Computed values

crystal  space group  case  theory  remark  result
Pt3Zn2O8  C2/m  -  MACE-MPA-0 (machine-learned potential)  -  shear modulus (Hill average) 26.10 GPa; Young's modulus (Hill average) 73.32 GPa; highest zone-centre vibration of the computed cell 613.4 cm⁻¹; Poisson's ratio (Hill average) 0.405; longitudinal speed of sound in a polycrystal 4.254 km/s; transverse speed of sound in a polycrystal 1.703 km/s
Zr4NbN5  R-3m  neutral Nb-on-Zr antisite (site 1 of 2), 30-atom cell, from the pure elements  DFT (r2SCAN)  -  formation energy 1.35 eV
Rb2TaCl6  Fm-3m  (111) surface, 17.2 Å film  DFT (r2SCAN)  -  mean distance to the nearest neighbour 2.650 Å; distance between the film's outermost nuclei 14.43 Å; shortest distance between two atoms 2.401 Å
Ru2B3  P6_3/mmc  gallium-for-ruthenium substitution (Ga_Ru), Ga doping level: 25%  DFT (PBEsol)  -  density of states within about 0.4 eV of the Fermi level 0.454 states/eV per atom
CuCd2InS4  I-42m  -  PET-OMat-S (machine-learned potential)  without LO-TO splitting  highest zone-center phonon frequency 290 cm-1
(0 1 0) Hg5SeTe4 surface  Cm  6.8 Å slab  DFT (r2SCAN)  -  mean distance to the nearest neighbour 2.745 Å; distance between the film's outermost nuclei 5.051 Å; shortest distance between two atoms 2.619 Å
CrPd2Au  P4/mmm  -  DFT (r2SCAN)  -  elastic constant C13 137.1 GPa; elastic constant C33 206.8 GPa; elastic constant C44 84.09 GPa; largest spin moment on one atom 3.641 μB; Poisson's ratio (Hill average) 0.331; longitudinal speed of sound in a polycrystal 4.359 km/s
Bi2S2Se  Immm  (010) surface, 5.5 Å film  TM  doubtful: it includes the strain energy of another functional's geometry  surface energy 0.18 J/m2
hexagonal LaH3O3  -  neutral hydrogen-site vacancy (V_H), supercell of 28 atoms  DFT (r2SCAN)  -  mean outward shift of the defect site's first shell of neighbours 0.098 Å; largest shift of a host atom 0.120 Å
Sc6RuCo  I4/mmm  neutral Co vacancy, 32-atom cell, from the pure elements  MACE-MPA-0 (machine-learned potential)  -  formation energy 1.10 eV
NiSe  P42/mnm  (110) surface, 9.1 Å film  DFT (PBEsol)  -  work function 4.76 eV
TiMo5PtAl  Pmm2  -  MACE-MPA-0 (machine-learned potential)  -  shear modulus (Hill average) 92.74 GPa; Young's modulus (Hill average) 245.4 GPa; Poisson's ratio (Hill average) 0.323; longitudinal speed of sound in a polycrystal 5.982 km/s; transverse speed of sound in a polycrystal 3.057 km/s; elastic Debye temperature 407.4 K
AuAg8  I4/mmm  (110) surface, 12.2 Å film  v2-sregTM  -  work function 4.30 eV
(1 0 0) La3Ir surface  Pnma  11.0 Å slab  MACE-MPA-0 (machine-learned potential)  -  surface energy 0.80 J/m2
(1 0 0) double perovskite Sr2CoWO6 surface  I4/m  11.0 Å slab  r2SCAN+rVV10  not the ground state  ionization energy 4.43 eV
ScAu2Si  Cmcm  -  PET-MAD-S 1.6 (machine-learned potential)  -  volume 17.5 Å³/atom
ZrIr3B4  P6_3/m  -  optB88-vdW  -  density of states within about 0.4 eV of the Fermi level 0.271 states/eV per atom
monoclinic Al4Fe8U  No. 12  neutral uranium-on-iron antisite (site 1 of 2), supercell size: 26 atoms  DFT (r2SCAN)  doubtful  density of states within about 0.4 eV of the Fermi level 0.770 states/eV per atom; spin polarisation near the Fermi level -36.23 %; net spin moment of the cell 22.8 μB; largest spin moment on one atom 2.499 μB
MnAgIn2Se4  I-42m  neutral indium-site vacancy (V_In), supercell of 32 atoms  r2SCAN+rVV10  -  density of states within about 0.4 eV of the Fermi level 0.137 states/eV per atom; spin polarisation near the Fermi level -23.63 %; net spin moment of the cell 19.48 μB; largest spin moment on one atom 4.393 μB
Ti2GaC MAX phase  -  magnesium-for-titanium substitution (Mg_Ti), 1 of 16 replaced  PET-MAD-S 1.6 (machine-learned potential)  -  substitution energy 2.05 eV
Pd8Si2S  P-1  neutral palladium-site vacancy (V_Pd) (13-fold site), 33-atom simulation cell, with respect to the elemental phases  r2SCAN+D3(BJ)  doubtful: it includes the strain energy of another functional's geometry  formation energy 1.26 eV
GeSi7  P2/c  -  hybrid DFT (HSE06)  -  computed widest gap near the Fermi level 1.119 eV; computed gap between filled and empty levels 1.119 eV
Au2Cu3InSn6  R-3  neutral Au-on-Cu antisite (next to 1 Au, 1 In and 6 Sn), 24-atom cell  hybrid DFT (HSE06)  -  density of states within about 0.4 eV of the Fermi level 0.327 states/eV per atom
(0 1 0) Hg2Zn2STe3 surface  Cm  10.8 Å slab  HSE12  -  computed band gap 1.93 eV
Y2ZnAl  P4/mmm  -  WC  -  computed band gap 0.00 eV
Sc2RuZn2  I4/mmm  -  DFT (PBEsol)  without LO-TO splitting  highest zone-center phonon frequency 308 cm-1
(1 1 0) RhAsS surface  P2_13  4.1 Å slab  DFT (LDA)  doubtful: it includes the strain energy of another functional's geometry  surface energy 1.75 J/m2
TiVRhGa  F-43m  -  MACE-MPA-0 (machine-learned potential)  -  formation energy -0.51 eV/atom
CsRb2CdF5  Immm  -  DFT (PBEsol)  -  elastic Debye temperature 206.6 K
IrBiP  P2_1/c  -  DFT (r2SCAN)  -  volume 19.9 Å³/atom
SrPdAl3  I4mm  (100) surface, 13.0 Å film  DFT (r2SCAN)  -  surface energy 1.09 J/m2
CsUTiTe5  Pmma  -  PET-OMat-S (machine-learned potential)  -  formation energy -0.82 eV/atom